First-principles data

Calculations on Zn5STe4 (R3m) with HSE06 yield a computed energy band gap of 1.44 eV.
With HSE06, we obtain for Zn2InNO2 (No. 36) a computed energy band gap of 1.68 eV.
With HSE06, we obtain for ZrRh2 (No. 227) a computed energy band gap of 0.00 eV.
With LDA, we obtain for B19 CdAu (Pmma) (on the lattice of ZrAu) a computed energy band gap of 0.00 eV.
With M06-SX, we obtain for Au2PSe4 (No. 121) a computed energy band gap of 0.00 eV.
Calculations on BeSiSb2 (No. 122) with GW (G₀W₀@r2SCAN) yield a computed energy band gap of 0.99 eV.
Calculations on MgPd3Pt2 (No. 164) (cell parameters taken from MgPd3Ag2) with rSCAN yield a computed energy band gap of 0.00 eV.
Calculations on ordered NaBa0.5Sr0.5Sb (No. 115) (cell parameters taken from Na2BaSrAs2) with HISS yield a computed energy band gap of 1.98 eV.
With WC, we obtain for ZrScRh10 (C2/m) (-2.25% uniaxial strain along [100]) a computed energy band gap of 0.00 eV.
With TASK, we obtain for SrAg2SiS3Se (No. 1) a computed energy band gap of 1.67 eV.
Calculations on LuZr4 (I4/m) with PBEsol yield a computed energy band gap of 0.00 eV.
Calculations on ilmenite NiTiO3 (R-3) (+4.5% uniaxial strain along [1-100]) with HSE06 (remark: not the ground state) yield a computed energy band gap of 4.05 eV.
With HSE06, we obtain for rocksalt titanium(IV) carbide (uniaxially strained by +0.5% along [110]) a computed energy band gap of 0.00 eV.
With HISS, we obtain for Hf2TiRh3 (No. 123) a computed energy band gap of 0.00 eV.
With HISS, we obtain for TaNb2Pt3Al6 (No. 65) a computed energy band gap of 0.00 eV.
With HSE06, we obtain for BaVPO6 (P312) (on the lattice of BaVAsO6) a computed energy band gap of 2.70 eV.
With sX-LDA, we obtain for Pt4Se3S5 (P3m1) (remark: doubtful: the gap is so narrow that the bands may be crossed or inverted) a computed energy band gap of 0.11 eV.
Calculations on AgZnInSe3 (No. 8) (cell parameters taken from AgCdInSe3) with PBEsol yield a computed energy band gap of 0.00 eV.
With ωB97X, we obtain for Mg2ZnO3 (No. 129) (uniaxially strained by +3% along [100]) a computed energy band gap of 9.16 eV.
With r2SCAN+rVV10, we obtain for Mg3Hf3Ir3In2Ga (No. 44) a computed energy band gap of 1.01 eV.
Calculations on CaAg3Au2 (No. 44) with PBEsol yield a computed energy band gap of 0.00 eV.
Calculations on ordered Rb0.5K0.5NbO3 (No. 160) with HSE12s yield a computed energy band gap of 4.04 eV.
With HSE06, we obtain for Yb6LuScO2 (No. 225) a computed energy band gap of 0.00 eV.
Calculations on LaAlCO (No. 186) with evGW0@r2SCAN yield a computed energy band gap of 2.13 eV.
Calculations on YAsTe (P4/nmm) (at 1.5 GPa) with r2SCAN yield a computed energy band gap of 0.00 eV.
With mBJ, we obtain for ordered Cd0.5Hg0.25Zn0.25Se0.75S0.25 (No. 25) (under biaxial strain of -2.4% in the (001) plane) a computed energy band gap of 1.35 eV.
With LDA, we obtain for ordered GeS0.5Se0.25Te0.25 (No. 8) (external pressure of 1.5 GPa) (remark: doubtful: the gap is so narrow that the bands may be crossed or inverted) a computed energy band gap of 0.04 eV.
Calculations on Pb2SnBr6 (No. 166) with RS-DDH yield a computed energy band gap of 3.27 eV.
With HSE06+D3(BJ), we obtain for SiBiSe3 (No. 162) a computed energy band gap of 0.93 eV.
With HSE06, we obtain for CaPbO2S (No. 99) (cell parameters taken from CaSnO2S) a computed energy band gap of 1.06 eV.
With HSE06, we obtain for Mg2SO (Cmmm) a computed energy band gap of 3.28 eV.
Calculations on Mg3ZnS4 (P-43m) with LDA yield a computed energy band gap of 2.89 eV.